Computed values

When a V_O–H complex near the Si(001)/Si4O5N2 interface (4.7 Å into the a-Si4O5N2 from interface 1) is calculated with HISS (remark: one site in one model; shallow levels aren't counted), the stable charge state at the Si VBM is 1 e and the equilibrium charge state at E_F = E_C in Si is 0.00 e.
When an O vacancy near the interface of Hf0.5Zr0.5O2/SiO2 on Si(001) (lower Si(001)/a-SiO2 interface (interface 4), 2.6 Å into the a-SiO2, site bonded to 2 Si) is calculated with TASK (remark: one site in one model; shallow levels aren't counted; includes a wider rearrangement of the stack), the stable charge state at the Si VBM is 2 e and the equilibrium charge state at E_F = E_C in Si is 0.00 e.